Calculated properties

Formula & Space group & System & Functional & Result \\
\hline
Ba₂SeS₂ & C2/m, #12 & - & PET-OMat-S (machine-learned potential) & VRH shear modulus G 15.42 GPa; Young's modulus (Voigt–Reuss–Hill average) 40.76 GPa; frequency of the highest optical mode at Γ in the computed cell 237.0 1/cm; ν_H 0.321; aggregate compressional wave velocity V_P 3.673 km s⁻¹; polycrystalline transverse sound velocity 1.885 km s⁻¹ \\
PdBaSiGe₂ & I4mm, #107 & +3% (100) biaxial strain & MS0 & mean atomic volume 21 Å^3/atom \\